| Formula | Symmetry | System | Functional | Remark | Result | expt. |
|---|---|---|---|---|---|---|
| AuCd-type MoIr | - | - | PBE | - | net magnetic moment 0.0 μB per atom | - |
| SrCrO2 | P4/mmm | - | PBE0 | - | volume 14 Å³ per atom | - |
| KNaS | P4̄3m | - | r2SCAN | - | volume 28 Å³ per atom | - |
| CuBr-IV | - | - | HSE06 | - | calculated band gap 2.5 eV | CuBr (cubic, F-43m): band gap 2.94 eV (293 K) |
| MnZrW₂I₁₂ | P2/m | - | r2SCAN+U+rVV10 | the magnetic order is undecided | largest atomic moment 4.57 μB; magnetisation 0.10 T; lead of parallel spins over the best other order -105.6 meV per magnetic atom | - |
| NbTeSe | Pmmn | - | r2SCAN+D4 | - | net magnetic moment 0.0 μB per atom | - |
| Y2Fe6Co9Ni2 | R-3m | - | r2SCAN | - | net magnetic moment 1.7 μB per atom | - |
| BeP2O6 | C2/m | - | HSE06 | - | calculated band gap 8.2 eV | - |
| CuPdF₆ | P1̄ | - | r2SCAN | - | largest atomic moment 0.80 μB; magnetisation 0.12 T; lead of parallel spins over the best other order 3 meV per magnetic atom | - |
| LiSnF₃ | R3m | - | HSE06+D3 | - | formation energy -2.6 eV per atom | - |
| Sr₂PtIrO₅ | P4/m | nonmagnetic calculation | r2SCAN | - | shear modulus 39.3 GPa; Young's modulus 109 GPa | - |
| AgPt₃O₆ | Cmmm | - | r2SCAN | the magnetic order is undecided | largest atomic moment 0.24 μB; magnetisation 0.07 T; size of the spin polarisation at Fermi level 31 %; lead of parallel spins over the best other order 0.0 meV per magnetic atom | - |
| AuSbCl₇ | C2 | - | HSE06 | - | calculated band gap 2.3 eV | - |
| ZnCo2S4 | Pnma | - | r2SCAN | - | net magnetic moment 0.0 μB per atom | - |
| Ag₂FeGaS₄ | I4̄ | - | r2SCAN+rVV10 | - | largest atomic moment 3.56 μB; magnetisation 0.00 T; lead of parallel spins over the best other order -58 meV per magnetic atom | - |
| Mg₅N₂TeF₂ | I4/mmm | - | r2SCAN+rVV10 | - | density 3.42 g/cm³; cohesive energy 3.96 eV/atom | - |